- Si2H6 adsorbed on Si-terminated MnP-type RhSi(011) (axes b < a < c) precovered with 8.8 Cl per nm², surface cell area 1.58 nm²: rev-vdW-DF2 (remark: an adsorbed state may be short-lived) max. Si-H bond length (adsorbate) 1.50 Å, Si-Si bond length of the adsorbed species 2.35 Å